Computed values

splitting of Ru(CO)₄* into Ru(CO)₃* and CO* on the RuAl(100) surface with aluminum as the outermost layer / harmonic transition-state theory on r2SCAN+rVV10//rev-vdW-DF2 (remark: the same calculation in rev-vdW-DF2 missed its lab check on barriers; it probably has a faster way to split) / log10(kf/s⁻¹) at 200 °C 12.5 / log10(kf/s⁻¹) at 300 °C 12.5 / log10(kf/s⁻¹) at 400 °C 12.5 / log10 of the reverse rate coefficient in s⁻¹ per surface site at 300 °C, for unit coverages of the reacting species 5.6 / base-10 logarithm of the reactive sticking coefficient at 300 °C 0.0
gaseous HfF(NMe2)2, name: bis(dimethylamido)fluorohafnium / ωB97X-D3(BJ) / R_Hf–F 1.936 Å / distance between the central Hf atom and a coordinating N atom 2.026 Å / angle F-Hf-N 119 degrees / N–Hf–N interatomic angle 122 degrees
gaseous InMe2(SMe), name: (methanethiolato)dimethylindium / ωB97X-D3(BJ) / distance between the central In atom and a coordinating C atom 2.139 Å / R_In–S 2.379 Å / C–In–C interatomic angle 131 degrees / smallest ∠(C–In–S) 114 degrees / θ_max(C–In–S) 115 degrees
Si0.5Ge0.5(100)-(2×1), with one F on each dimer atom, etch step F2(g) → F (on a further Ge and a further Si) + F (on the site's own Si), with the surface's Ge-Si parted (the first reaction of F2 near the Si-Ge dimer bond of (*Ge)2(*GeF)SiF), at a site where one Ge atom starts bonded to F at 1.74, Si at 2.40, Si at 2.41, Si at 2.46 Å, 1.22 nm² cell / r2SCAN+rVV10 (remark: not checked against measurements; one random arrangement of the alloy) / adsorption energy before reaction (negative if bound) -0.22 eV / reaction energy ΔEr from the isolated reactants to the product -6.94 eV